Simulation summary

Si, C interstitial complexed with a substitutional Ge dopant, charge +1, spin 1/2, about Cs symmetry, nucleus: C with 3 Si at 1.77 to 1.85 Å, part of the defect and with the most spin
functional: r2SCAN on HSE06 geometries
remark: sensitive to the k-mesh; rough, as it's sensitive to the k-mesh; in a test radical the isotropic part was over 25% off the all-electron value
isotropic HFCC for ¹³C: 99.0 MHz
¹³C anisotropic hyperfine parameter b (A∥ = a + 2b): 49.1 MHz

am-HfO2 with a surface OH concentration of 6.7 per nm², C atom (bonded to 3 H and O) of intact adsorbed SiMe3(OMe), coverage 0.84 per nm²
functional: r2SCAN ΔSCF on r2SCAN+rVV10 geometries
remark: not checked against measurements; one small patch, and a learned potential made the glass
core-level C 1s binding-energy shift (relative to C bonded to 3 H and O in gaseous SiMe3(OMe)): -0.97 eV
initial-state part of the C 1s shift (relative to C bonded to 3 H and O in gaseous SiMe3(OMe)): 0.45 eV
final-state (screening) part of the C 1s shift (relative to C bonded to 3 H and O in gaseous SiMe3(OMe)): -1.42 eV

MoSi2 (I4/mmm), interstitial Pt
functional: r2SCAN
Bader charge on Pt: -2.98 e
magnetic moment on the Pt atom: 0.0 μ_B
trace of the relaxation volume tensor: 28.2 Å³
d_min(Pt-Si): 2.19 angstrom
d_min(Pt-Mo): 2.67 angstrom

near-interface Si dangling bond with three C neighbours in SiO2 on the polar 4H-SiC surfaces, 0.8 Å into the 4H-SiC from interface 1, the Si face, (0001), of 4H-SiC against SiO2, total charge 0, reaction: Si• + HCl → Si-Cl + H
functional: HSE06 + transition-state theory with a kT/h prefactor
remark: one path at one site in one model; the released atom ends up bonded, not free; an end point may not be fully relaxed; the reactants have a lower arrangement; not checked against measurements
base-10 logarithm of the zero-point-corrected forward rate in s⁻¹ at 125 °C: -3.8
base-10 logarithm of the zero-point-corrected forward rate in s⁻¹ at 400 °C: 3.3

gas-phase reaction SiH3(NHtBu) → SiH2 + tBuNH2
functional: transition-state theory on PBE0-D3(BJ)
remark: not checked against measurements; the saddle lies below the separated products
log10 of the high-pressure-limit rate constant in s⁻¹ at 200 °C: -17.0
log10 of the high-pressure-limit rate constant in s⁻¹ at 300 °C: -11.7
log10 of the high-pressure-limit rate constant in s⁻¹ at 400 °C: -8.0

α-Si3N4, Ag interstitial
functional: r2SCAN
remark: the spin is unsure; a lower state may be missing; this charge state isn't settled
Ag local moment for q = 0 (PAW sphere): 0.31 μ_B
Ag local moment for q = -4 (PAW sphere): 0.11 μ_B

*CH2CH → *CH2 + *CH on the Al-terminated (110) facet of Al3Ta
functional: r2SCAN+rVV10//rev-vdW-DF2
remark: not checked against measurements
reaction energy with each species adsorbed separately: 0.14 eV

Al3V (No. 139), stoichiometric crystal, D022 structure
functional: RPBE + transition-state theory with r2SCAN vibrations
remark: the same calculation in r2SCAN missed its lab check on diffusion in compounds; a lower path may exist
local Arrhenius slope −k_B ∂ln D/∂(1/T) at 300 °C for net-transport, non-tracer D of Al along c: 2.71 eV
log₁₀ of the c-axis Al diffusivity for net mass transport (not the tracer diffusivity) in cm²/s at 100 °C: -37.2
log₁₀ of the c-axis Al diffusivity for net mass transport (not the tracer diffusivity) in cm²/s at 300 °C: -24.5
log₁₀ of the c-axis Al diffusivity for net mass transport (not the tracer diffusivity) in cm²/s at 400 °C: -20.9

AlCl3 adsorbed on GaN(10-10), with one OH on each top Ga and one H on each top N, coverage 1.01 per nm², reacted: split into AlOHCl2 (with OH from the surface, on O) and Cl (on Ga), 1 Al-Cl bond opened
functional: HSE06-D3//r2SCAN+rVV10
remark: not checked against measurements; counts from the monomer, though the vapour can be largely dimers; other products may be lower
energy of reactive adsorption from the gas phase, negative for exothermic adsorption: -2.73 eV

product complex of the gas-phase oxygen transfer Rh(acac) + N2O → RhO(acac) + N2, triplet; acac: acetylacetonate
functional: ωB97X-D3(BJ)
length of the additional Rh-N bond between the two reactants: 2.04 angstrom
Rh–N Mayer BO (additional inter-reactant bond): 0.44
Hirshfeld fragment charge (first reactant): 0.20 e
N_α − N_β on the first reactant fragment: 1.03

bixbyite In2O3 (Ia-3), Zn on In's site, C2-symmetric In site, charge -1, no free-carrier scattering
functional: PBEsol (partly with r2SCAN force constants) + T-matrix and Boltzmann transport
remark: the same calculation in r2SCAN missed its lab check on dopants that give free carriers; the defect's scattering is probably a little low
defect concentration for a 10% reduction in lattice thermal conductivity at 300 K: 3e+20 cm^-3

ScRhSi2 (No. 62), r2SCAN structure, axes b < a < c
functional: PBEsol + Boltzmann transport with a constant mean free path
remark: the same calculation in r2SCAN missed its lab check; may not be converged; so anisotropic that a polycrystal's value can lie far from the mean
ordinary R_H (B ∥ a, B → 0, 295 K): -8.51 ×10⁻¹⁰ m³/C
ordinary R_H at 295 K (H ∥ b, low-field limit, negative if electron-like): 0.976 ×10⁻¹⁰ m³/C
normal Hall coefficient at 295 K in a weak magnetic field parallel to c (negative for n-type conduction): 10.6 ×10⁻¹⁰ m³/C
low-field ordinary Hall constant at 295 K, averaged over field directions (positive if hole-like): 1.02 ×10⁻¹⁰ m³/C

gas-phase bond fission of SbH2Br yielding SbHBr + H
functional: PBE0-D3(BJ)//ωB97X-D3(BJ)
remark: not checked against measurements
D_0: 2.59 eV

the reaction Al(N(CH3)2)I* → Al(N(CH3)2)* + I* on Al/Sc-terminated Al3Sc(111)
functional: RPBE//rev-vdW-DF2
forward activation barrier from the adsorbed reactant: 0.14 eV

CHC* on Ni/Si-terminated NiSi(111), 1.16 nm² cell
functional: optB88-vdW//rev-vdW-DF2
remark: not checked against measurements; the surface itself rearranges
mean energy of formation per adsorbate from CH4(g) and H2(g) at 2.6 per nm²: 2.83 eV
mean energy of formation per adsorbate from CH4(g) and H2(g) at 4.3 per nm²: 3.01 eV
mean energy of formation per adsorbate from CH4(g) and H2(g) at 5.2 per nm²: 3.13 eV
mean energy of formation per adsorbate from CH4(g) and H2(g) at 6.0 per nm²: 3.21 eV
mean energy of formation per adsorbate from CH4(g) and H2(g) at 6.9 per nm²: 3.34 eV
mean energy of formation per adsorbate from CH4(g) and H2(g) at 9.5 per nm²: 3.61 eV

gas-phase reaction InH(NMe2)2 → InH(NMe2) + NMe2
functional: a collision-limit estimate on PBE0-D3(BJ)
remark: not checked against measurements
maximum possible log10 k∞ at 200 °C, k∞ in s⁻¹: -5.6
maximum possible log10 k∞ at 300 °C, k∞ in s⁻¹: -1.2
maximum possible log10 k∞ at 400 °C, k∞ in s⁻¹: 1.9

atomic H adsorbed on Ge(100)-(2×1), with one SH and one H on each dimer, and every SH on the same side of the row, coverage 0.78 per nm²
functional: ωB97M-V//r2SCAN+rVV10
remark: not checked against measurements; a bond of the surface opens
adsorption energy E_ads (negative = exothermic): -1.56 eV
adsorption energy relative to ½ H2: 0.80 eV

hydroxylated α-Al2O3(0001), with 15.3 bridging OH per nm², C atom (in C4H10Al; bonded to 2 H, C and Al; one of 2 alike) of the adsorbed product of the step O-H* + AlEt3 → O-AlEt2* + C2H6, coverage 0.73 per nm²
functional: PBEsol ΔSCF on r2SCAN+rVV10 geometries
remark: its lab check passed, but had no case like this; the product may have lower forms
binding energy E_b of the carbon 1s level with respect to the vacuum level of the surface without adsorbates (calibrated to one measured line): 287.74 eV

ZrC (Fm-3m), Cu migration by the vacancy mechanism, on C's site, paired with a vacancy of C
functional: r2SCAN
net Bader charge of the Cu atom in the transition state: -0.81 e
magnetic moment of Cu at the transition state: 0.0 μ_B
relaxation volume at the saddle point: 16.7 Å³
shortest Cu-C interatomic distance at the saddle point: 2.07 angstrom
shortest Cu-Zr interatomic distance at the saddle point: 2.47 angstrom

B-Ta2O5 (No. 15), Ta-site Ca
functional: HSE06
remark: a charge may not be stable
zero-phonon line (ZPL) for electron capture at q = -2: 3.22 eV
lattice reorganization energy λ (e⁻ capture, initial q = -2): 1.80 eV
average vibrational quantum for electron capture by a centre of charge -2: 56 meV
Huang–Rhys factor (lower bound) for electron capture in the -2 charge state: 32.4
classical barrier height E_b for radiationless electron capture at defect charge -2: 0.28 eV
PL peak position for radiative electron capture by the -2 charge state: 1.42 eV

gas-phase reaction Y(iBu)3 → Y(iBu)2 + iBu
functional: CCSD(T)//PBE0-D3(BJ)
remark: not checked against measurements
bond dissociation enthalpy, ΔH_298: 298.8 kJ mol⁻¹

wurtzite GaN with 12.5% Ca and 12.5% Ti on the cation sublattice, stress-free, one quasi-random Ga36Ca6Ti6N48 cell, lowest unconstrained path found for polarization reversal in 48 formula units
functional: r2SCAN+rVV10
remark: not checked against measurements
transition-state energy for polarization switching, relative to the initial polar state: 79.2 meV per formula unit

C3H4N2 binding to [Cu(C3H4N2)(H2O)5]²⁺ in water (giving [Cu(C3H4N2)2(H2O)4]²⁺ + H2O), ligand, in any protonation state: pyrazole
functional: PBE0-D3(BJ)/SMD//B3LYP-D4 with no outer waters
remark: the same calculation in ωB97M-V/SMD missed its lab check; the method's mean absolute error on like measurements is 8.8 log units
decadic logarithm of the complexation constant at 25 °C: 4.1

CHCHC(CHC)CHC* → CCHC(CHC)CHC* + H* on Co(0001)
functional: harmonic transition-state theory on r2SCAN+rVV10//rev-vdW-DF2
remark: the same calculation in rev-vdW-DF2 missed its lab check on barriers; its magnetic state may differ from rev-vdW-DF2's
log10 of the forward rate constant in s⁻¹ at 200 °C: 6.3
log10 of the forward rate constant in s⁻¹ at 300 °C: 7.5
log10 of the forward rate constant in s⁻¹ at 400 °C: 8.4
log₁₀(k_−1/s⁻¹), reverse step, per site with θ = 1 for each reacting adsorbate, T = 300 °C: 8.5